First-principles data

Crystal & Case & Functional & Remark & Result \\
\hline
bare TiN(100) & reaction Ru(PhEt)(Et-chd) → Ru(PhEt)* + Et-chd* (Ru(PhEt)(Et-chd) = (1-ethyl-1,4-cyclohexadiene)(ethylbenzene)ruthenium) at a full inhibitor layer of butanethiol (bound by BuSH → C4H9S* + ½ H2; 5.6 per nm²), less one molecule per cell,, 1.78 nm² cell & r2SCAN+rVV10 & not checked against measurements; a structure isn't fully relaxed; from a constrained structure, not a true saddle; the reference layer relaxed to a lower form & transition-state energy (relative to the separated reactants) 4.02 eV; activation barrier (from the adsorbed state) 4.65 eV; shift of the transition-state energy by the inhibitor (inhibited less uninhibited surface, each at its best site) 3.92 eV \\
a-Ga-Zn-O (cation ratio Ga:Zn = 1:1) & O atom (bonded to 1 Ga and 3 Zn; 2.74 Å from the defect) at an O vacancy (charge +2; the missing O was bonded to 2 Ga and 2 Zn; nearest metals Ga at 1.8 Å, Ga at 2.4 Å, Zn at 2.5 Å, Zn at 2.8 Å and Zn at 2.8 Å) & HSE06 on r2SCAN geometries & such values missed their lab check; a learned potential made the glass; includes a lasting rearrangement of the glass & quadrupole coupling C_Q of ¹⁷O 2.56 MHz \\